methylated amorphous SiO2 (a model of SiOCH), with 2.8 Si-CH3 and 1.4 OH per nm², reaction O-H* + PH2(tBu) → O-PH(tBu)* + H2 (PH2(tBu) = (tert-butyl)phosphine), 1.45 nm² cell by r2SCAN+rVV10 (remark: one patch of a glass that a learned potential made; the slab may have a lower form) -> H-H separation at the saddle point (bond formed in the reaction) 0.99 angstrom, d_TS(P–O) of the bond formed in the reaction 2.07 angstrom, d_TS(O–H) of the bond cleaved in the reaction 1.23 angstrom, d_TS(P–H) of the bond cleaved in the reaction 1.77 angstrom, lower bound on the imaginary frequency along the reaction coordinate at the transition state 1407 cm⁻¹
gaseous Zr(SH)2, name: bis(sulfanyl)zirconium by PBE0-D3(BJ)//ωB97X-D3(BJ) (remark: not checked against measurements) -> VDE of the anion 1.39 eV
V + As system (two neutral atoms in free space), lowest electronic state found, the interaction energy over the bare nuclei's repulsion by scalar-relativistic r2SCAN (remark: not checked against measurements; r2SCAN's free V atom has a configuration that isn't the lowest in CCSD(T)) -> screening function at r = 1.5 Å 0.00130, screening function at r = 1.6 Å 0.000713, screening function at r = 1.8 Å -3.52e-05, screening function at r = 2 Å -0.000379
layer of atomic O on the Rh(111) surface, 10.6 O atoms/nm² by RPBE on rescaled rev-vdW-DF2 geometries (remark: the same calculation in rev-vdW-DF2 missed its lab check on pure metals) -> mean adsorption energy per O atom (O taken from gaseous H2O minus H2, negative if exothermic) 1.05 eV
vacancy-compensated N-doped HfO2 in the antipolar Pbca phase (anion sites 9.38% N, O sites 4.69% vacant), stress-free, Hf32O55N6 cell by DFT-PBEsol (remark: not checked against measurements) -> ΔE vs. Pca2_1 -7.2 meV per formula unit
amorphous InGaZnO_x (In/Ga/Zn molar ratio 2/1/2), O atom (bonded to 2 In, 1 Ga and 1 Zn; 2.60 Å from the defect) at an O vacancy (charge 0; the missing O was bonded to 1 In, 1 Ga and 2 Zn; nearest metals Zn at 1.6 Å, Ga at 1.8 Å, Zn at 1.8 Å, In at 2.9 Å and Zn at 3.4 Å) by LAK on r2SCAN geometries (remark: such values missed their lab check; a learned potential made the glass) -> ¹⁷O NMR quadrupolar coupling parameter C_Q 1.57 MHz
YAG (Y3Al5O12) [Ia-3d], C on O's site by hybrid DFT (HSE06) (remark: the host's gap may be too narrow) -> ε(4+/2+) − E_v 2.71 eV, E_c − ε(4+/2+) 3.59 eV, ε(2+/+) − E_v 2.88 eV, E_c − ε(2+/+) 3.41 eV, ε(−/2−) − E_v 4.91 eV, E_c − ε(−/2−) 1.38 eV
diamond cubic silicon [Fd-3m], substitutional Ag, net spin 1 μB at charge 0 and 2 μB at charge -1 by DFT (r2SCAN) (remark: the spin is unsure; such values missed their lab check) -> 0 K emission peak width (FWHM) for capture of a CBM electron by the 0 charge state 0.05 eV, free-to-bound emission linewidth at 0 K (hole capture in charge state -1) 0.06 eV
gas-phase dissociative electron attachment e⁻ + Ir(thd)(CO)2 → Ir(thd)(CO)⁻ + CO, thd: 2,2,6,6-tetramethyl-3,5-heptanedionato by B2GP-PLYP-D3(BJ)//ωB97X-D3(BJ) (remark: not checked against measurements) -> thermodynamic threshold (T = 0 K) 1.39 eV
substitutional Al on one Si site 4.1 Å below the Si-terminated NbSi2(10-12) surface by rev-vdW-DF2 -> signed vertical distance of Al above the clean slab's top atoms -4.10 angstrom, Al displacement from the ideal lattice site 0.04 angstrom, distance between Al and the closest Si atom 2.57 angstrom, distance between Al and the closest Nb atom 2.67 angstrom, Bader charge on Al 1.11 e, maximum relaxation distance of any host atom 0.11 angstrom
amorphous InGaZnO_x (In/Ga/Zn molar ratio 1/2/1), 18 In atoms, defect-free, quenched sample 2 by DFT (r2SCAN) (remark: such values missed their lab check, which had only other elements; a learned potential made the glass) -> ¹¹⁵In C_Q magnitude averaged over all sites 216 MHz, average magnitude of C_Q(¹¹⁵In) for the 10 In atoms bonded to 5 O 226 MHz, average magnitude of C_Q(¹¹⁵In) for the 6 In atoms bonded to 6 O 186 MHz
amorphous-phase InGaZnO4, O atom (of a hydroxyl; neighbours Ga at 2.01 Å (which has 5 O), Zn at 2.01 Å (4 O), Zn at 2.10 Å (5 O); H at 0.971 Å; 0.97 Å from the defect) at interstitial H (charge +1; as a hydroxyl; nearest metals Ga at 2.4 Å, Zn at 2.4 Å, Zn at 2.5 Å, Zn at 2.8 Å and Ga at 2.9 Å) by LAK with a full core hole on r2SCAN geometries (remark: such values missed their lab check; a learned potential made the glass) -> oxygen K-edge absorption threshold shift ΔE relative to the same atom in the absence of the defect 1.74 eV, shift in the center of gravity of the O K-edge absorption relative to the same atom without the defect 0.84 eV
CoSi2 (cobalt disilicide) [Fm-3m], fluorite-type structure, in tension along [100], other stresses relaxed by DFT (r2SCAN) (remark: run without spin, though a magnetic state lies lower at the highest stress; past the first instability in r2SCAN) -> σ_true at 15% tensile strain 15.5 GPa, σ_true at 17.5% tensile strain 17.4 GPa, σ_true at 20% tensile strain 19.7 GPa, σ_true at 22.5% tensile strain 22.6 GPa, σ_true at 25% tensile strain 25.4 GPa, σ_true at 27.5% tensile strain 28.1 GPa
gas-phase dissociative ionization e⁻ + ZnMe(nBu) → Zn(nBu)⁺ + CH3 + 2 e⁻ by ωB97M-V//ωB97X-D3(BJ) (remark: not checked against measurements) -> thermodynamic threshold (T = 0 K) 9.89 eV
CoO in its bulk form [Fm-3m], etch reaction CoO(s) + 2 Hhfac(g) → Co(hfac)2(g) + H2O(g) by RPBE//r2SCAN+rVV10 (remark: only r2SCAN+rVV10 has a lab check's verdict; another spin state is close in energy) -> overall reaction energy per atom removed -0.78 eV
gaseous AlOF2, name: difluorooxoaluminium by binary-encounter-Bethe (BEB) theory on Hartree-Fock orbitals with an ωB97M-V threshold (remark: not checked against measurements) -> peak electron-impact TICS 5.11 Å², electron energy at the peak of the ionisation cross section 110 eV
alpha-arsenic triselenide, As-site Ge, on the 4e site with 3 Se neighbours at a mean 2.42 Å by r2SCAN+rVV10 with HSE06 band edges (remark: a charge may not be stable; this method missed its lab check on levels) -> ZPL (e⁻ capture at q = 0) 1.24 eV, reorganisation energy λ for electron capture by a centre of charge 0 0.49 eV, average phonon energy for electron capture in charge state 0 18 meV, HR factor S, lower limit (e⁻ capture, charge state 0) 26.9, classical activation energy for non-radiative electron capture by a centre of charge 0 0.29 eV, 300 K emission peak width (FWHM) for capture of a CBM electron by the 0 charge state 0.38 eV
hydroxylated monoclinic HfO2(-111), with 2.3 terminal OH, 2.3 bridging OH and 2.3 H2O per nm², reaction O-H* + SiMe3(NMe2) → O-SiMe3* + HNMe2 (first ligand exchange), 1.31 nm² cell by r2SCAN+rVV10 -> energy of the slab's highest occupied state with respect to vacuum after reaction and desorption of any gaseous byproduct -6.30 eV, slab LUMO energy relative to vacuum after the reaction step (any gaseous product removed) -1.52 eV, change in slab dipole per cell along the outward normal from before to after the step, once any volatile product has left 0.18 e Å
3C-SiC (F-43m) with Sb on 3.12% of the C sites (1.5×10²¹ cm⁻³), periodic array of neutral dopants, at the undoped r2SCAN lattice, no spin-orbit coupling by TASK on r2SCAN geometries (remark: not checked against measurements; the Fermi level is uncertain) -> Fermi energy measured from the bottom of the conduction band 0.512 eV
B + Rh system (two neutral atoms in free space), lowest electronic state found by scalar-relativistic r2SCAN -> highest occupied orbital eigenvalue ε_H at 0.4 Å -4.23 eV, highest occupied orbital eigenvalue ε_H at 0.45 Å -4.13 eV, highest occupied orbital eigenvalue ε_H at 0.5 Å -4.06 eV, highest occupied orbital eigenvalue ε_H at 0.6 Å -3.96 eV, highest occupied orbital eigenvalue ε_H at 0.7 Å -3.65 eV, highest occupied orbital eigenvalue ε_H at 0.8 Å -3.56 eV
Si(OH)3-SiH3 + HF2⁻ + NH4⁺ (aqueous Si–Si cleavage, Si cluster model), 3 further explicit waters, etchant at 1 mol/L, its parts already together, associative path by ωB97M-V/C-PCM//B3LYP-D4 (remark: this method missed its lab check) -> Gibbs free energy of association of the separated reactants into the reactant complex at 25 °C 11.0 kJ/mol, ΔG‡(TS1) vs. separated reactants (Si–F formation, 25 °C) 47.9 kJ/mol, relative free energy ΔG of the adduct IM1 at 25 °C (separated reactants taken as zero) 26.1 kJ/mol, ΔG_TS2 (Si-Si breaking, T = 25 °C, relative to the free reactants) 60.5 kJ/mol, relative free energy of the bond-cleaved second intermediate bearing a new group on its center (25 °C, sum of isolated reactants set to zero) 47.3 kJ/mol, TS3 free energy relative to the reactants at infinite separation (Si-F bond-forming step with H transfer, T = 25 °C) 83.0 kJ/mol
monoclinic P21/c ZrO2 with 6.25% cation-site Mg doping and 3.12% of O sites vacant for charge compensation, clamped to the polar phase's (001) plane at 0% biaxial strain, in its own lowest orientation, one quasi-random Zr30Mg2O62 cell by r2SCAN+rVV10 -> effective coordination number of Mg 5.7, mean bond distance of Mg to its bonded neighbours 2.111 angstrom, effective coordination number of Zr 6.6, mean bond distance of Zr to its bonded neighbours 2.133 angstrom, effective coordination number of O 3.4, mean bond distance of O to its bonded neighbours 2.133 angstrom
aqueous cleavage of the Si-O bond of SiF2-O in the ring SiF2O(SiH2O)4 (a cluster model of SiO2) by acid hydrolysis with H3O⁺, 3 further explicit waters, etchant at 1 mol/L, an alternative to the lowest path found, associative path by LC-ωPBE-D3(BJ)/SMD//B3LYP-D4 (remark: this method missed its lab check; probably too high, as the hydronium must stay beside the bond) -> Gibbs free energy barrier at 25 °C (largest rise from the reactants or any preceding minimum) 78.8 kJ/mol
CH2 on hydroxylated α-Al2O3(0001) with 15.3 bridging OH per nm², coverage 0.73 per nm², reacted: CH3 (with H from the surface, on O) by RPBE-D3//r2SCAN+rVV10 (remark: not checked against measurements; other products may be lower) -> reactive adsorption energy from the gas (negative if exothermic) -3.89 eV
Au3Zr [Pmmn], r2SCAN structure, axes a < c < b by DFT (r2SCAN) -> mean Fermi velocity v_F 5.53 ×10⁵ m/s
Si–O bond rupture in Si(OH)F2-OH on reaction with H3PO4 in aqueous medium, 3 further explicit waters, etchant at 1 mol/L, associative path by ωB97M-V/SMD//B3LYP-D4 (remark: this method missed its lab check) -> relative free energy of the product complex (PC) at 25 °C, with the sum of the isolated reactants set to zero 18.3 kJ/mol
TiN(111)/o-Hf0.5Zr0.5O2/TiN(111) capacitor with 5.6 excess O atoms/nm², O atom (bonded to 1 Al at 2.14 Å, 2 Ti at 2.19 to 2.42 Å and 2 Hf at 2.20 to 2.32 Å; bonded to the added Al; 1.4 Å outside the electrode's outer plane that the polarization points towards) at Al on Ti's site (in the electrode's outer plane that the polarization points towards) in a stack by r2SCAN ΔSCF (remark: atoms' shifts narrowly missed their lab check; one small model of the interface; the oxide has a head-to-head domain wall; the oxide's binding energies are probably too high) -> XPS binding energy of O 1s with respect to the Fermi level, calibrated to a single experimental line 531.91 eV
amorphous In-Ga-Zn oxide (In:Ga:Zn = 1:3:2), O atom (of a hydroxyl; neighbours Ga at 1.99 Å (which has 5 O), Ga at 2.00 Å (4 O), In at 2.44 Å (6 O); H at 0.970 Å; 0.97 Å from the defect) at interstitial H (charge +1; as a hydroxyl; nearest metals Ga at 2.5 Å, Ga at 2.6 Å, In at 2.9 Å, In at 3.3 Å and Zn at 3.5 Å) by DFT (r2SCAN) (remark: not checked against measurements; a learned potential made the glass; without the cell's charged background, about 0.2 eV higher per unit of positive charge; with the core hole its sign may differ) -> ΔE_B(O 1s, initial state) with respect to the pristine-film O average 1.52 eV, initial-state O 1s core-level binding energy shift relative to the same atom in the defect-free structure 1.85 eV
gaseous In(SH), name: (sulfanyl)indium by ωB97X-D3(BJ) -> energy of zero-point vibrations 0.219 eV
the reaction C2H4* → 2 CH2* on Al/Sc-terminated Al3Sc(111) by rev-vdW-DF2 (remark: not checked against measurements) -> reaction energy at infinite separation of the adsorbed species -0.57 eV
anti-NiAs-type rhodium monoboride by rev-vdW-DF2 -> cell volume per atom 10 A^3/atom
tetragonal (P42/nmc) Hf0.5Zr0.5O2 with Be on 3.12% of the cation sites and compensating vacancies on 1.56% of the O sites, clamped to the polar phase's (001) plane at +2% biaxial strain, in its own lowest orientation, one quasi-random Zr16Hf15BeO63 cell by r2SCAN+rVV10 (remark: the tetragonal cell is distorted, and is tetragonal only on average) -> effective coordination number of Be 3.8, mean bond distance of Be to its bonded neighbours 1.659 angstrom, effective coordination number of Hf 6.1, mean bond distance of Hf to its bonded neighbours 2.120 angstrom, effective coordination number of Zr 6.1, mean bond distance of Zr to its bonded neighbours 2.136 angstrom